Computed values

PdAg2F4(010) surface (#14), 13.1-Å-thick slab by HSE06 -> E_vac − E_CBM 4.09 eV
InAlS2 (C2/m), (110) surface, 5.1 Å film by PBEsol -> E_vac − E_CBM 2.86 eV